First-principles data

monoclinic HfO2 (P21/c), interstitial Ir, net spin 0 μB at charge +1 and 1 μB at charge 0 by DFT-HSE06 (remark: one charge is never the lowest (negative U); the host also self-traps holes; such energies were too low in their lab check) => vertical optical emission energy, defect to valence band, charge 0 before capture 3.02 eV